{"compound": "orthorhombic Ga₅As₃Se₃", "space_group": "No. 25", "method": "r2SCAN+rVV10", "mean force-constant self-term for Ga [N/m]": 158, "mean force-constant self-term for As [N/m]": 192, "mean force-constant self-term for Se [N/m]": 126}
{"compound": "tetragonal Na₅Ho₄Si₄O₁₆F", "space_group": "No. 82", "method": "DFT-r2SCAN", "mean force-constant self-term for Na [N/m]": 48, "mean force-constant self-term for Ho [N/m]": 256, "mean force-constant self-term for Si [N/m]": 764, "mean force-constant self-term for O [N/m]": 281, "mean force-constant self-term for F [N/m]": 90}
{"compound": "trigonal ordered Mg₀.₅Zn₀.₅O", "space_group": "No. 156", "method": "DFT-r2SCAN", "mean force-constant self-term for Mg [N/m]": 218, "mean force-constant self-term for Zn [N/m]": 176, "mean force-constant self-term for O [N/m]": 208}
{"compound": "Zn3CoO4", "space_group": "Pmn21", "method": "r2SCAN+U", "mean force-constant self-term for Zn [N/m]": 176, "mean force-constant self-term for Co [N/m]": 191, "mean force-constant self-term for O [N/m]": 202}